DFT results

According to PBE, Hf substituting for Zr (site 2 of 2) in Zr2GeSiO8 (space group I-4) (1 in 4) has a computed widest gap near the Fermi level of 4.228 eV and a computed gap between filled and empty levels of 4.228 eV.